DFT results

With rVV10, we obtain for Al3 F4 S4 Sc1 (P3m1) (remark: without LO-TO splitting) a top zone-centre optical mode of 759 cm-1.
With r2SCAN meta-GGA, we obtain for Hf1 N4 Nb1 V2 (P4/mmm) a mean atomic volume of 10.4 Å³/atom.
With DFT-LDA, we obtain for W8Pt (I4/mmm) (remark: doubtful: it includes the strain energy of another functional's geometry) an enthalpy of formation of 0.11 eV per atom.
Calculations on 21H-SiC (P3m1) (under biaxial strain of +3% in the (0001) plane) with DFT (PBEsol) yield a total energy per atom referenced to zero strain of 32.32 meV atom⁻¹ and an average in-plane stress (tensile positive) of 15.75 GPa.
With HSE06+D3(BJ), we obtain for TiSn3SSe7 (P3m1) (at 4 GPa) a mean atomic volume of 21.6 Å³/atom.
With r2SCAN+SOC, we obtain for Al9 Ni1 Ru2 Ta4 (P4mm) (under biaxial strain of -3% in the (001) plane) a computed energy band gap of 0.00 eV.
Calculations on Se6 Ta1 Ti2 (C2/m) with PBEsol+DMFT yield a maximum dynamically screened moment of a d shell in the paramagnetic state of 0.113 μB, a largest instantaneous d-shell magnetic moment of 1.494 μB and a quasiparticle mass renormalisation of 1.093.
Calculations on a sheet of Ge2SeTe (+3% uniaxial strain along a shortest lattice vector, other dimensions held) with GW (G₀W₀@r2SCAN) yield a computed energy band gap of 1.19 eV.